With r²SCAN, we obtain for Ge₂O₃F₂ (P1̄, triclinic) (600 K) a lattice contribution to the thermal conductivity of 4.3 W/mK, an isotope-pure lattice thermal conductivity (LTC) of 4.3 W/mK, a lattice thermal conductivity at a crystallite size of 100 nm of 3.6 W/mK, a phononic thermal diffusivity of 1.1 mm²/s, a C_V of 3.86 MJ/(m³ K) and a heat-capacity-weighted mean anharmonic linewidth relative to frequency (%) of 3.7.

With r²SCAN, we obtain for SrSe2O5 (P-1) (at 600 K) a lattice contribution to the thermal conductivity of 0.83 W/mK, an isotope-pure lattice thermal conductivity (LTC) of 0.83 W/mK, a lattice thermal conductivity at a crystallite size of 100 nm of 0.78 W/mK, a phononic thermal diffusivity of 0.35 mm²/s, a C_V of 2.39 MJ/(m³ K) and a heat-capacity-weighted mean anharmonic linewidth relative to frequency (%) of 7.0.

Calculations on Hf₂Ge (I4/mcm, tetragonal) (600 K) with r²SCAN (remark: metallic, and in good metals electrons carry most of the heat; by r2SCAN, their part is 31 W/(m K) at 300 K; the lattice part leaves out scattering by electrons, so may be too high) yield a κ_L along a of 8.9 W/mK, a lattice thermal conductivity along the b axis of 8.9 W/mK and a LTC along the c-axis of 12 W/mK.

With r²SCAN+U, we obtain for CuCoO₃ (R3̄, rhombohedral) (600 K) a κ_L along a of 15 W/mK, a lattice thermal conductivity along the b axis of 15 W/mK and a LTC along the c-axis of 16 W/mK.